GGA-PBEsol run on PbZnSSe in Pmm2 finished: volume = 24.9 Å³ per atom